Simulation summary

diffusion of the pair of substitutional Ta and a vacancy on Si sites along the coincidence interface of tetragonal MoSi2(110) with Ti-terminated TiN(111), periodic interface cell with 4:9 surface cells, 0.1° between the lattices, TiN strain 0.9% × 0.6% / PBEsol (remark: the same calculation in r2SCAN missed its lab check; an idealized interface; may be too low, as the bulk's cell is small) / migration barrier in the easiest direction minus the bulk's, plus the segregation energy -0.41 eV